Computed values

optB88-vdW run on titanium dioxide-II, substitutional Y on the Ti site, 1 in every 8 substituted finished: total spin moment per cell = 0.985 μB, maximum site-projected spin moment = 0.198 μB
HISS run on Sr2Ag2PBi(11-20) [#156], slab thickness = 6.9 Å (remark: doubtful: it includes the strain energy of another functional's geometry) finished: γ_surf = 0.50 J/m2
HSE run on IrIn2 [Fm-3m], (110) surface, 11.2 Å film finished: theoretical band gap Eg = 0.00 eV
vdW-DF-cx run on LaIr2B2C(100) [#139], slab thickness = 9.6 Å finished: WF = 3.93 eV
LDA run on Ti2NbMoC4(11-20) [#166], slab thickness = 6.1 Å finished: WF = 3.99 eV
GFN1-xTB (tight binding) run on InGa3AlP3As2 [C222] finished: volume per atom = 23.0 Å3/atom
HSE06+D3(BJ) run on In8Te3Se4S [Pm], neutral S-on-Te antisite (site 1 of 3), 32-atom cell finished: theoretical maximum gap around the Fermi energy = 1.036 eV, theoretical energy separation between the highest filled and lowest empty states = 1.036 eV
GGA-PBEsol run on V4CrMo4 [#12] finished: volume per atom = 13.8 Å3/atom
GGA-PBEsol run on Fe2Co3Pd3 [#2] finished: volume per atom = 12.4 Å3/atom
r²SCAN+SOC run on PbSnSe2 [#166] (remark: doubtful: it includes the strain energy of another functional's geometry) finished: E_f = -0.49 eV per atom
r²SCAN run on Cd3Hg3S5Te [#156], neutral interstitial Cd, 36 atoms/cell finished: max. displacement of host atoms = 1.982 Å
GGA-PBEsol run on MgCdZnSe3 [P3m1] finished: Debye temperature derived from elastic moduli = 220.4 K
HISS run on Cu2SiSe4 [#121], neutral Cu vacancy defect, 35 atoms/cell finished: average DOS within approximately ±0.4 eV of the Fermi level = 0.615 states/eV per atom
r²SCAN+D4 run on ordered Mg0.5Zn0.5S(110) [#122], slab thickness = 3.9 Å finished: E_vac − E_CBM = 2.96 eV
r²SCAN run on In2GaP2Sb [#44] finished: volume per atom = 26.6 Å3/atom
r²SCAN run on In3Ga4As2Sb5 [#1], substitutional S on the As site (next to 3 Ga and 1 In), 1 in every 4 substituted (remark: doubtful) finished: ΔE_sub = 0.08 eV
r²SCAN run on Ta7Nb [I4/mmm], (100) surface, 7.0 Å film finished: WF = 4.87 eV
rev-vdW-DF2 run on BaZnGe [#63] finished: theoretical band gap Eg = 0.00 eV
HSE run on Pd7Cu2 [#12] finished: E_f = -0.11 eV per atom
GGA-PBEsol run on Co3AgCu2 [#8], substitutional Rh on the Co site (next to 4 Ag, 5 Co and 3 Cu), 1 in every 18 substituted finished: average DOS within approximately ±0.4 eV of the Fermi level = 0.967 states/eV per atom, spin polarization ratio near the Fermi energy = -64.21 %, total spin moment per cell = 27.87 μB, maximum site-projected spin moment = 1.697 μB
LDA run on MnIr3Al2 [#123], substitutional Pb on the Al site, 1 in every 8 substituted (remark: doubtful: it includes the strain energy of another functional's geometry) finished: ΔE_sub = 4.94 eV
HSE run on Au7Ag5 [C2/m], (010) surface, 8.6 Å film finished: theoretical band gap Eg = 0.00 eV
GGA-PBEsol run on Ca4La2As3O2 [#139], neutral H interstitial, relative to the pure elements, supercell of 44 atoms finished: formation energy E_f = -0.71 eV
HSE run on CuAgHgSiS4 [#82] (remark: doubtful: it includes the strain energy of another functional's geometry) finished: ΔH_mix relative to Ag2HgSiS4 (I-42m) and Cu2HgSiS4 (I-42m) = 4.620 meV atom⁻¹
EAM (force field) run on Ni6CoPt [P-6m2] finished: B0 = 188 GPa
vdW-DF3-opt2 run on HfSn2GeO8 [Cmmm], (100) surface, 9.9 Å film finished: IP = 7.23 eV
TASK run on Sn2SiSe2S2 [#8] (remark: doubtful: the cells may differ in a second way, such as a distortion that only some of them made, so their differences needn't come from the stated change) finished: reciprocal of the direction-averaged inverse hole effective mass = 0.568 mₑ
HSE run on AuCu2(110) [#139], slab thickness = 10.8 Å finished: average DOS within approximately ±0.2 eV of the Fermi level = 0.243 states/eV per atom
r²SCAN+D3(BJ) run on ScPt12Sn3 [P4/mmm], neutral H interstitial, 32-atom cell, from the pure elements (remark: doubtful: it includes the strain energy of another functional's geometry) finished: formation energy E_f = 0.37 eV
GGA-PBEsol run on Ba3Ga2, (110)-oriented film, ~12 Å thick finished: WF = 2.35 eV
GGA-PBEsol run on SrHN(100) [#63], slab thickness = 12.9 Å finished: E_vac − E_CBM = 1.40 eV
GGA-PBEsol run on In2AlSb3(010) [#59], slab thickness = 11.7 Å finished: average nearest-neighbour interatomic distance = 2.890 Å, slab thickness d between the centres of the outermost atoms = 9.293 Å, minimum interatomic distance = 2.757 Å